First-principles data

CuAu2SbTe4 (space group I-42m), element: Te by r2SCAN+rVV10, harmonic -> single-axis r.m.s. atomic displacement √⟨u²⟩ of Te at T = 298 K (r2SCAN meta-GGA) 0.143 Å